Relaxed structures from a DFT study of N on C's site at the C core of the Frank partial of vacancy type in SiC (P63mc)

They can include metastable forms and reference structures, such as a clean host or a free molecule. Learned potentials proposed many of the starting structures, and made any amorphous part.

The defect in the dipole's cell (C359NSi360, charge -1), relaxed in r2SCAN:
720
Lattice="15.9459 -19.0004 0.0069 16.0182 19.0004 0.1043 0 0 12.3107" pbc="T T T"
Si 21.263 -10.881 0.045
Si 19.474 -8.433 0.049
C 14.201 -6.493 0.048
C 10.747 -3.762 0.034
C 21.253 -8.992 0.052
C 19.483 -6.544 0.07
Si 15.985 -5.931 0.066
Si 21.238 -5.865 0.074
C 16.037 -4.061 0.1
C 21.256 -3.998 0.093
Si 17.799 -3.438 0.107
Si 12.576 -3.347 0.085
C 17.881 -1.565 0.146
C 12.76 -1.525 0.139
Si 21.36 -0.914 0.149
C 8.985 2.837 0.143
Si 21.246 3.991 0.146
C 10.686 5.598 0.12
Si 7.115 5.751 0.071
C 16.009 5.928 0.123
C 21.274 5.852 0.107
Si 12.452 6.367 0.12
Si 17.768 6.571 0.115
C 7.126 7.661 0.066
C 12.468 8.249 0.098
C 17.768 8.464 0.092
Si 10.659 8.679 0.088
Si 15.991 9.077 0.091
C 10.665 10.562 0.066
Si 11.053 -0.909 0.22
Si 16.139 -0.938 0.153
C 16.124 0.927 0.188
Si 14.384 1.544 0.201
Si 19.537 1.551 0.219
C 14.292 3.405 0.161
C 19.491 3.422 0.154
Si 10.715 3.731 0.162
Si 16.028 4.053 0.151
C 11.022 0.874 0.308
C 21.275 0.916 0.301
Si 9.172 0.963 0.458
C 4.487 -0.332 1.348
Si 6.446 0.351 1.276
C 25.256 0.461 1.345
C 8.072 -3.273 1.42
C 2.635 -2.894 1.448
Si 4.475 -2.272 1.425
Si 0.787 0.324 1.427
C 16.775 -16.751 1.472
C 18.614 -14.195 1.524
C 13.231 -14.039 1.501
Si 15.031 -13.49 1.514
C 15.042 -11.572 1.543
C 9.73 -11.101 1.519
Si 13.287 -10.826 1.537
C 7.948 -8.388 1.502
Si 11.519 -8.156 1.539
C 6.185 -5.655 1.48
Si 7.995 -5.201 1.469
Si 24.23 -1.104 1.538
C 30.887 -0.306 1.538
Si 27.183 0.53 1.479
C 6.282 2.376 1.494
Si 2.661 2.88 1.475
Si 20.404 -13.508 1.553
C 20.399 -11.578 1.577
Si 18.607 -10.993 1.563
C 18.599 -9.093 1.581
C 13.27 -8.937 1.554
C 23.926 -8.743 1.602
Si 16.831 -8.457 1.577
Si 22.119 -8.304 1.597
C 16.847 -6.568 1.602
C 22.12 -6.435 1.61
C 11.528 -6.28 1.558
Si 18.612 -5.936 1.612
Si 13.344 -5.836 1.59
Si 23.868 -5.711 1.601
C 18.65 -4.063 1.64
C 13.406 -3.988 1.634
C 23.846 -3.89 1.597
Si 15.188 -3.42 1.646
Si 20.399 -3.404 1.64
Si 9.928 -3.09 1.59
Si 25.499 -2.977 1.592
C 29.109 -2.934 1.567
C 27.362 2.52 1.563
Si 29.185 3.025 1.576
Si 23.875 3.801 1.577
C 8.026 5.232 1.622
C 23.931 5.647 1.589
Si 25.753 6.003 1.602
Si 9.772 6.099 1.648
Si 20.413 6.511 1.643
C 9.797 7.985 1.629
Si 7.981 8.377 1.608
C 15.124 8.421 1.634
C 20.418 8.393 1.622
Si 23.995 8.724 1.609
Si 13.329 8.94 1.631
Si 18.655 9.08 1.626
C 13.321 10.84 1.608
C 18.644 10.979 1.607
Si 11.512 11.297 1.603
Si 22.212 11.429 1.604
Si 16.861 11.636 1.605
C 11.498 13.213 1.59
C 16.845 13.558 1.584
Si 13.219 14.087 1.581
Si 18.646 14.184 1.579
Si 14.973 16.755 1.556
C 15.29 -1.557 1.693
N 10.397 -1.47 1.706
C 20.494 -1.543 1.682
Si 13.558 -0.926 1.712
Si 18.734 -0.937 1.69
C 13.562 0.92 1.748
C 18.695 0.927 1.748
Si 16.955 1.56 1.727
Si 8.027 3.31 1.652
C 11.675 3.317 1.707
C 16.895 3.437 1.693
C 22.09 3.36 1.689
Si 13.404 3.984 1.694
Si 18.639 4.055 1.689
C 13.371 5.838 1.663
C 18.64 5.932 1.657
Si 15.123 6.533 1.657
Si 11.812 1.499 1.794
Si 22.165 1.515 1.879
C 8.312 0.393 2.027
C 7.189 -0.544 2.691
Si 24.476 1.275 2.831
Si 7.209 -2.483 2.913
Si 3.564 0.308 2.913
C 14.036 -16.692 3.006
Si 15.871 -16.099 3.016
C 15.911 -14.172 3.049
Si 12.381 -13.3 3.045
Si 8.848 -7.851 3.042
C 8.838 -5.957 3.025
Si 5.321 -4.931 3.01
C 5.36 -2.996 2.972
C 1.708 -0.322 2.958
C 28.055 -0.271 3.041
C 3.57 2.243 3.011
Si 5.38 2.937 3.033
Si 17.712 -13.555 3.066
C 17.717 -11.634 3.096
C 12.383 -11.387 3.071
Si 15.943 -10.971 3.088
Si 21.263 -10.88 3.125
Si 10.637 -10.572 3.061
C 15.938 -9.075 3.109
C 21.253 -8.991 3.131
C 10.603 -8.684 3.073
Si 14.181 -8.37 3.101
Si 19.474 -8.432 3.127
Si 24.8 -8.041 3.142
C 14.201 -6.493 3.127
C 19.483 -6.544 3.148
C 24.802 -6.169 3.139
Si 15.985 -5.931 3.144
Si 10.671 -5.598 3.107
Si 26.523 -5.27 3.135
Si 22.993 -3.317 3.136
C 26.494 -3.339 3.128
Si 28.159 -2.335 3.101
C 23.157 -1.42 3.11
Si 29.958 0.355 3.074
C 24.695 3.093 3.094
Si 26.541 3.324 3.112
C 5.373 4.898 3.092
C 26.599 5.246 3.136
Si 7.113 5.755 3.149
Si 23.073 6.331 3.139
C 7.126 7.665 3.146
C 23.076 8.204 3.146
C 10.664 10.563 3.145
C 21.308 10.852 3.142
C 15.976 10.981 3.148
Si 14.176 11.551 3.143
Si 19.542 11.593 3.142
C 14.149 13.493 3.124
C 19.535 13.51 3.12
Si 15.931 14.189 3.119
C 15.902 16.117 3.097
Si 17.73 16.755 3.085
Si 21.238 -5.865 3.152
C 16.037 -4.061 3.179
C 21.256 -3.998 3.171
C 10.727 -3.754 3.17
Si 17.798 -3.438 3.185
Si 12.557 -3.339 3.183
C 17.879 -1.565 3.225
Si 10.97 -0.902 3.243
Si 16.137 -0.937 3.235
Si 21.361 -0.913 3.227
C 9.017 2.959 3.233
C 14.293 3.405 3.236
C 19.491 3.422 3.232
Si 10.734 3.772 3.235
Si 21.246 3.991 3.223
Si 16.028 4.054 3.228
C 10.698 5.625 3.196
C 16.009 5.928 3.2
C 21.274 5.852 3.184
Si 12.458 6.378 3.197
Si 17.768 6.571 3.193
C 12.471 8.256 3.175
C 17.769 8.464 3.169
Si 10.66 8.68 3.166
Si 21.322 8.961 3.155
Si 15.991 9.077 3.169
C 12.705 -1.513 3.268
C 10.974 0.884 3.313
C 16.123 0.928 3.266
Si 14.382 1.544 3.275
Si 19.537 1.551 3.297
C 21.275 0.916 3.379
Si 9.14 1.106 3.43
Si 6.304 0.22 4.298
C 4.459 -0.361 4.442
C 25.256 0.461 4.423
Si 7.973 -5.227 4.546
C 8.001 -3.333 4.497
C 2.626 -2.903 4.524
Si 4.458 -2.303 4.498
Si 0.785 0.324 4.505
C 16.774 -16.752 4.552
C 18.613 -14.196 4.603
C 13.231 -14.039 4.579
Si 15.031 -13.49 4.592
Si 20.403 -13.506 4.634
C 15.042 -11.572 4.621
C 9.73 -11.102 4.596
Si 18.607 -10.993 4.642
Si 13.287 -10.827 4.614
C 13.27 -8.937 4.633
C 7.946 -8.389 4.581
Si 11.518 -8.157 4.62
C 11.53 -6.283 4.642
C 6.166 -5.675 4.557
C 29.109 -2.935 4.645
Si 24.231 -1.104 4.616
C 30.886 -0.307 4.617
Si 27.183 0.53 4.557
C 6.342 2.302 4.554
C 27.362 2.52 4.641
Si 2.658 2.878 4.553
Si 14.972 16.754 4.633
C 20.399 -11.577 4.658
C 18.599 -9.093 4.659
C 23.926 -8.744 4.681
Si 16.831 -8.457 4.654
Si 22.119 -8.303 4.675
C 16.848 -6.568 4.679
C 22.12 -6.435 4.687
Si 18.613 -5.936 4.69
Si 13.345 -5.837 4.669
Si 23.868 -5.711 4.678
C 18.651 -4.063 4.717
C 13.409 -3.99 4.714
C 23.846 -3.89 4.675
Si 15.188 -3.42 4.725
Si 20.4 -3.404 4.718
Si 9.815 -3.026 4.683
Si 25.5 -2.977 4.67
Si 29.185 3.025 4.654
Si 8.036 3.335 4.723
Si 23.875 3.801 4.654
C 8.019 5.244 4.71
C 23.931 5.646 4.666
C 13.369 5.834 4.74
C 18.64 5.932 4.735
Si 25.752 6.002 4.679
Si 9.774 6.101 4.727
Si 15.122 6.532 4.736
Si 20.413 6.511 4.72
C 9.796 7.986 4.71
Si 7.98 8.376 4.688
C 15.123 8.42 4.713
C 20.418 8.393 4.699
Si 23.994 8.724 4.687
Si 13.329 8.94 4.71
Si 18.655 9.079 4.703
C 13.321 10.841 4.687
C 18.644 10.977 4.684
Si 11.512 11.297 4.681
Si 22.203 11.42 4.681
Si 16.86 11.634 4.682
C 11.497 13.213 4.668
C 16.842 13.555 4.662
Si 13.219 14.087 4.659
Si 18.641 14.176 4.654
C 15.285 -1.556 4.772
C 20.494 -1.543 4.759
C 9.934 -1.187 4.824
Si 13.553 -0.922 4.793
Si 18.734 -0.937 4.768
C 13.547 0.921 4.815
C 18.694 0.928 4.825
Si 11.79 1.48 4.842
Si 16.954 1.561 4.804
C 11.675 3.304 4.773
C 16.894 3.438 4.77
C 22.09 3.36 4.767
Si 13.403 3.978 4.77
Si 18.638 4.056 4.766
Si 22.165 1.515 4.957
C 8.753 -0.066 5.091
C 7.268 -0.553 5.685
Si 24.476 1.275 5.909
Si 7.182 -2.507 5.98
C 1.707 -0.325 6.038
Si 3.554 0.303 6.003
C 14.036 -16.693 6.084
Si 15.87 -16.099 6.095
C 15.91 -14.173 6.127
Si 17.711 -13.556 6.143
Si 12.38 -13.3 6.122
C 12.383 -11.387 6.148
Si 10.636 -10.573 6.139
Si 8.849 -7.851 6.12
C 8.837 -5.956 6.101
Si 5.316 -4.944 6.088
C 5.345 -3.004 6.051
C 28.055 -0.271 6.119
C 3.581 2.238 6.083
Si 5.405 2.911 6.106
C 17.716 -11.635 6.173
Si 15.943 -10.971 6.166
Si 21.263 -10.879 6.204
C 15.938 -9.076 6.186
C 21.253 -8.991 6.209
C 10.601 -8.685 6.15
Si 14.182 -8.37 6.178
Si 19.475 -8.433 6.204
Si 24.8 -8.041 6.22
C 14.203 -6.494 6.204
C 19.484 -6.545 6.225
C 24.802 -6.169 6.217
Si 15.987 -5.932 6.222
Si 21.239 -5.865 6.229
Si 10.665 -5.576 6.173
Si 26.523 -5.27 6.213
C 21.257 -3.998 6.248
C 10.715 -3.713 6.221
Si 22.994 -3.316 6.213
C 26.494 -3.339 6.206
Si 28.159 -2.335 6.179
C 23.158 -1.42 6.187
Si 29.957 0.355 6.152
C 24.695 3.093 6.172
Si 26.541 3.324 6.19
C 5.377 4.879 6.164
C 26.599 5.245 6.214
Si 7.111 5.755 6.233
Si 23.073 6.33 6.217
C 7.124 7.663 6.229
C 23.076 8.204 6.224
C 17.769 8.463 6.247
Si 10.66 8.679 6.245
Si 21.321 8.959 6.235
Si 15.991 9.077 6.247
C 10.665 10.562 6.223
C 21.305 10.847 6.223
C 15.976 10.98 6.226
Si 14.176 11.551 6.222
Si 19.54 11.589 6.22
C 14.149 13.493 6.202
C 19.53 13.507 6.199
Si 15.931 14.188 6.197
C 15.902 16.116 6.176
Si 17.728 16.751 6.164
C 16.039 -4.062 6.256
Si 17.799 -3.438 6.262
Si 12.553 -3.34 6.253
C 17.878 -1.564 6.302
C 12.689 -1.516 6.329
Si 16.135 -0.937 6.309
Si 21.362 -0.913 6.303
C 16.116 0.929 6.339
Si 14.373 1.545 6.348
C 8.984 2.863 6.284
C 14.29 3.406 6.314
C 19.491 3.422 6.31
Si 10.729 3.731 6.305
Si 21.246 3.991 6.301
Si 16.027 4.053 6.305
C 10.688 5.596 6.271
C 16.009 5.928 6.278
C 21.274 5.852 6.262
Si 12.454 6.368 6.274
Si 17.768 6.571 6.27
C 12.468 8.249 6.252
Si 10.97 -0.879 6.354
C 11.034 0.908 6.428
Si 19.537 1.552 6.374
C 21.275 0.916 6.456
Si 9.211 1.013 6.534
Si 6.355 0.23 7.378
C 4.487 -0.356 7.507
C 25.256 0.462 7.501
C 16.778 -16.753 7.628
C 6.167 -5.674 7.635
Si 7.974 -5.223 7.62
C 8.001 -3.32 7.567
C 2.628 -2.901 7.603
Si 4.46 -2.303 7.579
Si 0.785 0.323 7.585
Si 27.183 0.53 7.635
C 6.344 2.288 7.641
Si 2.663 2.878 7.629
C 18.614 -14.198 7.679
C 13.23 -14.039 7.657
Si 15.03 -13.489 7.67
Si 20.404 -13.516 7.708
C 15.041 -11.571 7.699
C 20.399 -11.584 7.733
C 9.729 -11.103 7.674
Si 18.608 -10.995 7.719
Si 13.286 -10.826 7.692
C 18.6 -9.095 7.737
C 13.268 -8.935 7.709
Si 16.833 -8.458 7.732
C 7.946 -8.389 7.658
Si 11.516 -8.152 7.693
C 11.526 -6.272 7.71
Si 13.345 -5.837 7.743
Si 25.499 -2.977 7.748
C 29.11 -2.935 7.723
Si 24.23 -1.104 7.694
C 30.887 -0.307 7.695
C 27.361 2.52 7.718
Si 29.184 3.025 7.732
Si 23.875 3.8 7.732
C 23.93 5.646 7.744
C 11.498 13.212 7.746
C 16.843 13.555 7.74
Si 13.219 14.087 7.737
Si 18.641 14.176 7.734
Si 14.973 16.754 7.712
C 23.927 -8.746 7.759
Si 22.121 -8.304 7.752
C 16.85 -6.57 7.756
C 22.121 -6.436 7.765
Si 18.614 -5.937 7.767
Si 23.868 -5.711 7.756
C 18.653 -4.064 7.794
C 13.407 -3.989 7.785
C 23.846 -3.89 7.753
Si 15.188 -3.42 7.798
Si 20.401 -3.404 7.795
Si 9.821 -3.017 7.762
C 15.281 -1.556 7.843
C 20.497 -1.543 7.835
Si 18.737 -0.937 7.843
Si 8.036 3.3 7.799
C 16.893 3.438 7.848
C 22.09 3.36 7.844
Si 13.403 3.982 7.849
Si 18.638 4.055 7.844
C 8.027 5.216 7.781
C 13.369 5.835 7.818
C 18.639 5.932 7.813
Si 25.752 6.001 7.757
Si 9.775 6.087 7.805
Si 15.122 6.532 7.813
Si 20.413 6.51 7.799
C 9.797 7.976 7.786
Si 7.982 8.373 7.766
C 15.123 8.42 7.79
C 20.417 8.392 7.778
Si 23.994 8.723 7.765
Si 13.328 8.937 7.787
Si 18.655 9.079 7.782
C 13.321 10.838 7.765
C 18.643 10.977 7.764
Si 11.512 11.296 7.759
Si 22.204 11.418 7.759
Si 16.859 11.634 7.761
C 9.953 -1.185 7.945
Si 13.548 -0.921 7.865
C 13.562 0.921 7.901
C 18.693 0.928 7.901
Si 11.817 1.492 7.95
Si 16.952 1.561 7.879
C 11.674 3.31 7.86
Si 22.165 1.515 8.035
C 8.766 -0.074 8.196
C 7.283 -0.56 8.764
Si 24.475 1.275 8.987
C 5.35 -3.001 9.129
Si 7.187 -2.507 9.064
C 1.715 -0.323 9.113
Si 3.567 0.307 9.081
C 14.035 -16.692 9.161
Si 15.87 -16.098 9.171
C 15.91 -14.172 9.204
Si 17.711 -13.555 9.22
Si 12.38 -13.3 9.2
C 17.715 -11.635 9.25
C 12.383 -11.387 9.226
Si 15.943 -10.971 9.243
Si 10.636 -10.573 9.215
C 10.601 -8.685 9.224
Si 8.849 -7.85 9.197
C 8.838 -5.953 9.177
Si 10.668 -5.578 9.247
Si 5.318 -4.942 9.167
C 28.055 -0.271 9.196
Si 29.957 0.355 9.23
C 3.582 2.24 9.16
Si 5.403 2.909 9.192
C 24.695 3.093 9.25
C 5.379 4.876 9.239
Si 17.732 16.753 9.245
Si 21.265 -10.883 9.279
C 15.939 -9.076 9.263
C 21.255 -8.993 9.285
Si 14.182 -8.371 9.254
Si 19.476 -8.434 9.282
Si 24.801 -8.042 9.298
C 14.205 -6.495 9.277
C 19.485 -6.545 9.303
C 24.803 -6.17 9.294
Si 15.988 -5.932 9.297
Si 21.239 -5.865 9.307
Si 26.524 -5.27 9.291
C 16.042 -4.063 9.329
C 21.256 -3.998 9.326
C 10.72 -3.716 9.293
Si 17.801 -3.438 9.337
Si 12.559 -3.343 9.328
Si 22.993 -3.316 9.291
C 26.494 -3.339 9.284
Si 28.159 -2.335 9.257
C 23.157 -1.42 9.265
Si 26.541 3.324 9.267
C 26.599 5.245 9.292
Si 7.117 5.742 9.308
C 21.274 5.852 9.34
Si 23.073 6.33 9.295
Si 17.768 6.571 9.349
C 7.126 7.654 9.302
C 12.468 8.248 9.331
C 23.076 8.204 9.302
C 17.768 8.464 9.325
Si 10.659 8.676 9.322
Si 21.322 8.959 9.313
Si 15.991 9.076 9.325
C 10.665 10.56 9.3
C 21.306 10.848 9.301
C 15.976 10.98 9.304
Si 14.176 11.55 9.299
Si 19.54 11.59 9.299
C 14.149 13.493 9.28
C 19.531 13.509 9.278
Si 15.932 14.189 9.276
C 15.904 16.117 9.254
C 17.884 -1.565 9.374
C 12.702 -1.518 9.406
Si 16.144 -0.936 9.38
Si 21.361 -0.913 9.381
C 16.123 0.929 9.418
Si 14.381 1.547 9.432
C 8.983 2.853 9.367
C 14.289 3.406 9.393
C 19.49 3.422 9.387
Si 10.727 3.729 9.392
Si 21.246 3.991 9.379
Si 16.027 4.053 9.384
C 10.687 5.594 9.353
C 16.008 5.928 9.356
Si 12.454 6.366 9.353
Si 10.985 -0.884 9.465
C 11.042 0.904 9.522
C 21.274 0.916 9.534
Si 19.536 1.551 9.451
Si 9.22 1.007 9.642
Si 6.351 0.232 10.475
C 8.009 -3.321 10.647
C 4.49 -0.353 10.586
C 25.256 0.461 10.578
C 16.775 -16.751 10.703
C 13.231 -14.039 10.734
Si 15.031 -13.49 10.747
C 7.947 -8.387 10.736
C 6.17 -5.671 10.713
Si 7.977 -5.221 10.699
C 2.633 -2.898 10.683
Si 4.469 -2.298 10.662
Si 0.787 0.325 10.661
Si 27.183 0.53 10.712
C 6.338 2.295 10.729
Si 2.659 2.879 10.705
C 18.613 -14.195 10.754
Si 20.402 -13.507 10.781
C 15.042 -11.572 10.776
C 20.398 -11.578 10.806
C 9.73 -11.101 10.751
Si 18.607 -10.993 10.795
Si 13.287 -10.827 10.769
C 18.599 -9.093 10.814
C 13.271 -8.937 10.786
C 23.927 -8.746 10.835
Si 16.831 -8.457 10.809
Si 22.12 -8.305 10.83
Si 11.519 -8.159 10.767
C 16.848 -6.568 10.834
C 22.12 -6.436 10.843
C 11.533 -6.286 10.778
Si 18.613 -5.936 10.845
Si 13.349 -5.841 10.817
Si 23.868 -5.711 10.834
C 23.846 -3.89 10.83
Si 9.831 -3.03 10.842
Si 25.499 -2.977 10.825
C 29.11 -2.934 10.8
Si 24.23 -1.104 10.771
C 30.887 -0.306 10.771
C 27.362 2.52 10.796
Si 29.185 3.025 10.809
Si 23.875 3.801 10.81
C 23.931 5.646 10.822
Si 25.752 6.002 10.835
Si 7.982 8.373 10.842
Si 23.994 8.725 10.842
C 13.321 10.839 10.842
C 18.644 10.978 10.842
Si 11.512 11.296 10.836
Si 22.205 11.422 10.837
Si 16.86 11.635 10.839
C 11.498 13.213 10.823
C 16.845 13.557 10.818
Si 13.219 14.087 10.815
Si 18.645 14.179 10.813
Si 14.973 16.755 10.79
C 18.651 -4.063 10.872
C 13.417 -3.995 10.855
Si 15.195 -3.421 10.871
Si 20.4 -3.404 10.873
C 15.306 -1.558 10.911
C 20.495 -1.543 10.914
Si 13.583 -0.921 10.929
Si 18.735 -0.937 10.922
Si 8.038 3.293 10.89
C 11.671 3.303 10.947
C 16.894 3.437 10.925
C 22.09 3.36 10.922
Si 13.4 3.978 10.93
Si 18.638 4.055 10.922
C 8.028 5.214 10.86
C 13.368 5.833 10.897
C 18.64 5.932 10.891
Si 9.774 6.088 10.884
Si 15.121 6.531 10.891
Si 20.413 6.511 10.877
C 9.797 7.977 10.863
C 15.123 8.419 10.868
C 20.418 8.394 10.857
Si 13.328 8.937 10.865
Si 18.656 9.08 10.86
C 13.566 0.922 10.981
C 18.695 0.927 10.98
Si 11.811 1.482 11.05
Si 16.955 1.56 10.959
C 9.968 -1.203 11.054
Si 22.165 1.515 11.112
C 8.771 -0.096 11.29
C 7.295 -0.569 11.832
Si 7.205 -2.486 12.147
Si 24.476 1.275 12.064
C 14.036 -16.692 12.239
Si 15.871 -16.099 12.249
Si 5.324 -4.931 12.246
C 5.364 -2.993 12.211
C 1.711 -0.32 12.187
Si 3.57 0.312 12.165
C 3.571 2.248 12.233
C 15.911 -14.172 12.282
Si 17.712 -13.555 12.298
Si 12.381 -13.299 12.278
C 17.717 -11.634 12.328
C 12.383 -11.387 12.304
Si 15.943 -10.971 12.321
Si 10.637 -10.572 12.293
C 15.938 -9.075 12.341
C 10.603 -8.683 12.303
Si 14.181 -8.37 12.333
Si 8.849 -7.849 12.275
C 8.842 -5.953 12.255
Si 10.679 -5.603 12.313
Si 28.159 -2.335 12.334
C 23.157 -1.42 12.343
C 28.055 -0.271 12.273
Si 29.958 0.355 12.307
Si 5.378 2.94 12.271
C 24.695 3.093 12.327
Si 26.541 3.324 12.345
C 5.373 4.899 12.309
C 15.904 16.118 12.331
Si 17.733 16.757 12.323
Si 24.8 -8.041 12.375
C 24.802 -6.169 12.372
Si 26.523 -5.27 12.368
Si 22.993 -3.317 12.369
C 26.494 -3.339 12.361
C 26.599 5.246 12.369
Si 23.073 6.331 12.373
C 23.076 8.205 12.38
Si 21.323 8.962 12.391
C 21.308 10.853 12.381
C 15.976 10.981 12.381
Si 14.176 11.552 12.376
Si 19.543 11.594 12.377
C 14.149 13.494 12.357
C 19.537 13.513 12.356
Si 15.932 14.19 12.353
